When Pt on Mo's site at the 1/2⟨111⟩ 71° mixed dislocation in Mo (space group Im-3m) (Burgers vector 1/2⟨111⟩, line along ⟨111⟩, glide plane (110), one defect per 8.1 Å of line) is calculated with DFT-PBEsol, the shortest bond length of Pt at the dislocation core is 2.61 Å, the net charge of Pt at the dislocation core from Löwdin population analysis is 0.29 e, the lowest-energy site to core center distance is 2.1 Å and the percentage excess in Voronoi volume at its preferred site in the pristine core is 11.9 %.